First-principles data

Formula	Functional	Remark	Result
glassy 92SiO2-8SrO (mol%)	r2SCAN+rVV10	a learned potential made the glass	ρ 2.405 g/cm³; tensile modulus 65.2 GPa; average number of nearest neighbors per cation 4.16; mean bond length ⟨d⟩ 1.735 angstrom; ΔEf -3.00 eV per atom
melt-quenched amorphous Ni63Ta37	DFT-r2SCAN	a learned potential made the glass	ρ 13.01 g/cm³; CN_avg 12.3; mean bond length ⟨d⟩ 2.660 angstrom; ΔEf -0.151 eV per atom
glassy SiO0.38N1.08	r2SCAN+rVV10	a learned potential made the glass	ρ 2.927 g/cm³; tensile modulus 211 GPa; average number of nearest neighbors per cation 4.02; mean bond length ⟨d⟩ 1.719 angstrom; ΔEf -1.47 eV per atom
amorphous Si54Zn34B12 oxide	r2SCAN+rVV10	a learned potential made the glass	ρ 3.048 g/cm³; tensile modulus 60.6 GPa; average number of nearest neighbors per cation 3.91; mean bond length ⟨d⟩ 1.726 angstrom; ΔEf -2.53 eV per atom
melt-quenched amorphous W68Nb22Mg10	DFT-r2SCAN	a learned potential made the glass	ρ 14.22 g/cm³; CN_avg 12.8; mean bond length ⟨d⟩ 2.924 angstrom; ΔEf 0.403 eV per atom
amorphous Zr35Te65 oxide	r2SCAN+rVV10	a learned potential made the glass	ρ 5.346 g/cm³; tensile modulus 60.1 GPa; average number of nearest neighbors per cation 4.69; mean bond length ⟨d⟩ 2.029 angstrom; ΔEf -1.99 eV per atom
glassy 27.4Al2O3-48.4ZrO2-24.2HfO2 (mol%)	r2SCAN+rVV10	a learned potential made the glass	ρ 5.647 g/cm³; tensile modulus 156 GPa; average number of nearest neighbors per cation 5.82; mean bond length ⟨d⟩ 2.021 angstrom; ΔEf -3.50 eV per atom
melt-quenched amorphous Ni60Co21Ta19	DFT-r2SCAN	a learned potential made the glass	ρ 11.35 g/cm³; CN_avg 12.3; mean bond length ⟨d⟩ 2.565 angstrom; ΔEf -0.0520 eV per atom
glassy 63ZnO·37SnO2	r2SCAN+rVV10	a learned potential made the glass	ρ 6.165 g/cm³; tensile modulus 115 GPa; average number of nearest neighbors per cation 4.93; mean bond length ⟨d⟩ 2.029 angstrom; ΔEf -1.66 eV per atom
glassy Hf0.7Al0.3O1.084N0.51	r2SCAN+rVV10	a learned potential made the glass	ρ 8.340 g/cm³; tensile modulus 166 GPa; average number of nearest neighbors per cation 5.58; mean bond length ⟨d⟩ 2.061 angstrom; ΔEf -2.90 eV per atom
glassy Si0.65Al0.19B0.16O0.482N0.895	r2SCAN+rVV10	a learned potential made the glass	ρ 2.800 g/cm³; tensile modulus 181 GPa; average number of nearest neighbors per cation 3.87; mean bond length ⟨d⟩ 1.705 angstrom; ΔEf -1.65 eV per atom
glassy 29.8Y2O3-47.3HfO2-22.9Al2O3 (mol%)	r2SCAN+rVV10	a learned potential made the glass	ρ 6.162 g/cm³; tensile modulus 129 GPa; average number of nearest neighbors per cation 5.88; mean bond length ⟨d⟩ 2.130 angstrom; ΔEf -3.64 eV per atom
glassy 50.4Nb2O5-34.6SiO2-15GeO2 (mol%)	r2SCAN+rVV10	a learned potential made the glass	ρ 3.609 g/cm³; tensile modulus 63.0 GPa; average number of nearest neighbors per cation 4.98; mean bond length ⟨d⟩ 1.867 angstrom; ΔEf -2.75 eV per atom
glassy Ge50Ga15Te27Se8	r2SCAN+rVV10	a learned potential made the glass	ρ 5.338 g/cm³; tensile modulus 49.7 GPa; CN_avg 3.44; mean bond length ⟨d⟩ 2.571 angstrom; ΔEf -0.0267 eV per atom
amorphous Al69Zr17Hf14 oxide	r2SCAN+rVV10	a learned potential made the glass	ρ 4.728 g/cm³; tensile modulus 161 GPa; average number of nearest neighbors per cation 5.20; mean bond length ⟨d⟩ 1.929 angstrom; ΔEf -3.38 eV per atom
amorphous Pb49Te51 oxide	r2SCAN+rVV10	a learned potential made the glass	ρ 6.826 g/cm³; tensile modulus 28.9 GPa; average number of nearest neighbors per cation 4.50; mean bond length ⟨d⟩ 2.257 angstrom; ΔEf -1.21 eV per atom
glassy Ge14Se80S6	r2SCAN+rVV10	a learned potential made the glass	ρ 4.064 g/cm³; tensile modulus 11.9 GPa; CN_avg 2.28; mean bond length ⟨d⟩ 2.354 angstrom; ΔEf -0.0366 eV per atom
glassy Al0.61Mg0.23Sr0.16O0.56N0.497	r2SCAN+rVV10	a learned potential made the glass	ρ 3.325 g/cm³; tensile modulus 134 GPa; average number of nearest neighbors per cation 4.52; mean bond length ⟨d⟩ 2.093 angstrom; ΔEf -2.21 eV per atom
glassy 48.1In2O3-31.1SnO2-20.7SiO2 (mol%)	r2SCAN+rVV10	a learned potential made the glass	ρ 6.278 g/cm³; tensile modulus 111 GPa; average number of nearest neighbors per cation 5.52; mean bond length ⟨d⟩ 2.089 angstrom; ΔEf -1.96 eV per atom
glassy As24Ga6Ge6Se64	a learned potential	-	ρ 4.242 g/cm³; number density 33.15 atoms/nm³; ⟨CN⟩ 2.51
glassy 83SiO2-17K2O (mol%)	r2SCAN+rVV10	a learned potential made the glass	ρ 2.242 g/cm³; tensile modulus 39.8 GPa; average number of nearest neighbors per cation 4.72; mean bond length ⟨d⟩ 2.132 angstrom; ΔEf -2.84 eV per atom
glassy 65HfO2·35ZrO2	r2SCAN+rVV10	a learned potential made the glass	ρ 7.969 g/cm³; tensile modulus 141 GPa; average number of nearest neighbors per cation 6.32; mean bond length ⟨d⟩ 2.110 angstrom; ΔEf -3.69 eV per atom
amorphous Sb26Ge21Te53	r2SCAN+rVV10	a learned potential made the glass	ρ 5.745 g/cm³; tensile modulus 23.3 GPa; CN_avg 2.79; mean bond length ⟨d⟩ 2.812 angstrom; ΔEf 0.0382 eV per atom
amorphous In5Se57Te38	r2SCAN+rVV10	a learned potential made the glass	ρ 5.068 g/cm³; tensile modulus 17.5 GPa; CN_avg 2.32; mean bond length ⟨d⟩ 2.609 angstrom; ΔEf 0.0222 eV per atom